Calculated properties

r2SCAN+rVV10 predicts that In2AgSbTe2 in I-4m2 has an energy separation between the two highest valence bands of 0.00 eV.
r2SCAN+rVV10 shifted to the HSE06 gap gives ordered Ga0.8Al0.2Sb in R3m a calculated absorption edge offset above Eg of 0.08 eV, a direct optical absorption onset E_onset at 10 μm⁻¹ of 2.09 eV, a direct absorption coefficient at 589 nm of 11 per μm and a η_max of an ideal 0.5 μm thick solar cell (direct transitions only) of 27.9 %.
r2SCAN gives MgRhAg2 in P4/mmm a real part ε1 of the complex permittivity for 633 nm light of -3.6 and an Im(ε) at 633 nm of 19.
r2SCAN gives Pd2FeMg in P4/mmm a real part ε1 of the complex permittivity for 633 nm light of -11 and an Im(ε) at 633 nm of 22.
r2SCAN gives LaBaGe2 in Cmcm a Ba 5d partial density of states at the Fermi level per eV per Ba atom of 0.26, a La 5d partial density of states at the Fermi level per eV per La atom of 0.36, a La 4f partial density of states at the Fermi level per eV per La atom of 0.051, a Ge 4s partial density of states at the Fermi level per eV per Ge atom of 0.007 and a Ge 4p partial density of states at the Fermi level per eV per Ge atom of 0.11.
r2SCAN gives PbPtS2O8 in C2/m a mh* (∥ b) of 1.5 m_0 and a hole effective mass along c of 6.2 m_0.
r2SCAN gives MgScB4 in P6/mmm an interband imaginary permittivity ε″ at 3 eV of 6.8 and an interband imaginary permittivity ε″ at 5 eV of 6.8.
r2SCAN+U gives Mg2Mn3O8 in R3m an atomic volume of 11 Å^3/atom.
r2SCAN+U predicts that PuMgK2Cl6 in P21/c has a magnetic moment per atom of 0.6 μB per atom.
r2SCAN predicts that LaSeS in P21/c has a G-modulus of 40.0 GPa, an E-modulus of 101 GPa, a Poisson's ratio of 0.26, a D_calc of 5.62 g/cm³, a bulk modulus of 69.8 GPa and an elastic anisotropy index Aᵁ of 0.20.
r2SCAN+U predicts that HfMnSr2O6 in C2/m has an electron effective mass of 0.69 m_0.
r2SCAN predicts that HfGe2 in P6222 has a free-carrier plasma frequency of 5.28 eV, an rms Fermi velocity ⟨v_F²⟩^(1/2) of 7.53 ×10⁵ m/s, a product of resistivity and mean free path of 13.7 ×10⁻¹⁶ Ω m², a plasma frequency along the direction where it is lowest of 4.99 eV, a highest plasma frequency ωp in any direction of 5.42 eV and a ρ × λ (best axis) of 12.8 ×10⁻¹⁶ Ω m².
r2SCAN predicts that Sn4Au2Ag in C2/m has an interband imaginary permittivity ε″ at 3 eV of 9.1 and an interband imaginary permittivity ε″ at 5 eV of 3.6.
r2SCAN shifted to the HSE06 gap predicts that Ti2YKO6 in C2/c has a RI (long-wavelength limit) of 1.86, an optical permittivity ε_opt of 3.45, a refractive index at 589 nm of 1.89, a birefringence in the long-wavelength limit of 0.065, an optical birefringence at 589 nm of 0.069 and an Abbe number of 35.
HSE06 predicts that V2Ag2O7 in C2/m has a calculated smallest valence-to-conduction band separation at the same k-point of 1.55 eV.
r2SCAN+rVV10 predicts that BaPdBi2 in Cmcm has a Ba 5d partial density of states at the Fermi level per eV per Ba atom of 0.26, a Pd 4d partial density of states at the Fermi level per eV per Pd atom of 0.19, a Bi 6s partial density of states at the Fermi level per eV per Bi atom of 0.025 and a Bi 6p partial density of states at the Fermi level per eV per Bi atom of 0.36.